Simulation summary

Calculations on CaCuO3Sr in Imm2 with r²SCAN shifted to the HSE06 gap yield a Abbe number of 10. Calculations on C22H10Br2F4 in P-1 with r²SCAN+rVV10 shifted to the HSE06 gap yield a Abbe number of 7.7.